compound & space group & theory & highest zone-centre vibration of the computed cell [cm⁻¹] \\
\hline
InAs & - & PET-OMAD-S (machine-learned potential) & 208.8 \\
Zn2STe & P3m1 & r2SCAN & 300.6 \\